Calculated properties

DFT-r2SCAN predicts that Pt4HfMgSi2 (Amm2) has an ε2^inter(3 eV) of 16 and an ε2^inter(5 eV) of 10.

r2SCAN+rVV10 gives PaNaTe2 (R-3m) an abs(m_spin) on Pa (SOC) of 1.36 μB.

DFT-r2SCAN predicts that HfZr2In3 (Cmmm) has a g(EF) of 0.57 per eV per atom.

r2SCAN+rVV10 predicts that VRbOCl4 (C2) has a cell volume per atom of 24 Å3/atom.

r2SCAN+rVV10 gives ordered Bi2Te1.5Se1.5 (R3m) an electron mass m* in the basal (ab) plane of 0.16 m₀ and an electron m* (∥ c) of 0.57 m₀.

r2SCAN+rVV10 predicts that RuSe2Br6 (C2/m) has a ⟨V_Bader⟩(Ru) of 15.8 Å³, a ⟨V_Bader⟩(Se) of 21.1 Å³ and a ⟨V_Bader⟩(Br) of 32.7 Å³.

DFT-r2SCAN predicts that PtRa2H6 (Cmce) has an effective mass of electrons of 0.47 m₀.

r2SCAN+rVV10 predicts that SrCaMgSbAs (Cmc21) has an a-axis electron effective mass of 0.16 m₀, an electron m* (∥ c) of 0.76 m₀ and an electron effective mass along [010] of 0.90 m₀.

DFT-r2SCAN gives Mg4Pt5Sb4 (R3m) a ⟨V_Bader⟩(Mg) of 5.9 Å³, a ⟨V_Bader⟩(Pt) of 27.0 Å³ and a ⟨V_Bader⟩(Sb) of 24.7 Å³.

DFT-r2SCAN gives AlNi4U (F-43m) a volume-specific absorption cross-section σ_abs/V of a small sphere in H₂O (400–700 nm) of 11 μm²/μm³ and a volume-specific absorption cross-section σ_abs/V of a small sphere in H₂O (700–1350 nm) of 4.1 μm²/μm³.

r2SCAN+U predicts that NiHgCuF6 (P4_2nm) has an electron occupation of the 2p subshell per fluorine atom of 5.7 and an occupied F 2p band center relative to the valence band maximum of -3.28 eV.

r2SCAN+U predicts that Ir3CuBa2O12 (P-1) has a mean Bader effective charge QB of Ba of 1.68 e, a mean Bader effective charge QB of Cu of 1.25 e, a mean Bader effective charge QB of Ir of 2.21 e and a mean Bader effective charge QB of O of -0.94 e.

DFT-r2SCAN predicts that Ga3Pd4Y2 (Cmce) has a cell volume per atom of 18 Å3/atom.

r2SCAN+rVV10 predicts that AgK3Te4 (Immm) has a g(EF) of 0.30 per eV per atom.

r2SCAN shifted to the HSE06 gap predicts that ZrMgAc2O6 (P2_1/c) has a refractive index at 589 nm at 23° to the c axis of 2.04, a refractive index for 589 nm light polarised parallel to the b-axis of 2.04 and a n(589 nm) at 12° from the a axis of 2.06.

DFT-r2SCAN gives 2H-MoS2 (P63/mmc) a r²SCAN bandgap excluding SOC of 1.03 eV.